Simulation summary

Crystal  Space group  System  Method  Remark  Result
VPt3Se6Te2  P3m1  +2% uniaxial strain along [11-20], other dimensions held  HSE06+D3(BJ)  -  largest spin moment on one atom 1.940 μB
Co$_{3}$Ge$_{2}$S$_{2}$  R$\bar{3}$m, no. 166  [0001]–[1$\bar{1}$00] shear strain: +6.75%  HSE06  -  largest spin moment on one atom 0.809 μB
zirconium chromium manganese oxide (ZrCr$_{2}$MnO$_{8}$)  Cm, no. 8  in the unit cell of TiCr$_{2}$MnO$_{8}$  HSE06  -  largest spin moment on one atom 2.550 μB
PbFCl-type GdOCl  -  +3% uniaxial deformation along [001]  HSE06  -  largest spin moment on one atom 6.847 μB
MoInO4  Cmmm  -  HSE06  -  largest spin moment on one atom 0.916 μB
H4MnAs3NS6  R3  +1.5% biaxial strain in the (0001) plane  PBEsol  -  largest spin moment on one atom 4.183 μB; energy relative to the unstrained cell 1.714 meV/atom; mean in-plane stress, positive in tension 1.042 GPa
VSe  P63/mmc  +1% biaxial strain in the (0001) plane  HSE06  not the ground state  largest spin moment on one atom 2.746 μB; energy relative to the unstrained cell 1.843 meV/atom; mean in-plane stress, positive in tension 1.507 GPa
VMo$_{2}$Se$_{2}$Te$_{4}$  P3m1, no. 156  in the unit cell of HfMo$_{2}$Se$_{2}$Te$_{4}$  HSE06  -  largest spin moment on one atom 1.645 μB
CuOF  C2/m  -  r2SCAN  -  largest spin moment on one atom 0.419 μB
cesium potassium manganese oxide (CsK$_{2}$MnO$_{4}$)  I$\bar{4}$2m, no. 121  -  RS-DDH  -  largest spin moment on one atom 1.795 μB
vanadium hafnium sulfide (VHfS$_{4}$)  I$\bar{4}$, no. 82  ↑↓↑↓ spin stacking of (110) planes  r2SCAN  -  largest spin moment on one atom 0.970 μB
magnesium scandium manganese sulfide (Mg$_{2}$Sc$_{3}$MnS$_{8}$)  R$\bar{3}$m, no. 166  -  HSE06  -  largest spin moment on one atom 4.058 μB
cesium iron fluoride (Cs$_{2}$FeF$_{6}$)  P$\bar{3}$m1, no. 164  FM ordering  HSE12s  -  largest spin moment on one atom 3.883 μB
cadmium chromium fluoride (CdCrF$_{6}$)  R$\bar{3}$, no. 148  -  r2SCAN  -  largest spin moment on one atom 1.726 μB
EuHCl  P4/nmm, no. 129  +1% strain along the [110] axis, no transverse cell relaxation  HSE06  -  largest spin moment on one atom 6.819 μB
Rb$_{2}$CrCl$_{2}$Br$_{2}$  I4/mmm, no. 139  ↑↓↑↓ spin stacking of (001) planes  HSE06  -  largest spin moment on one atom 3.709 μB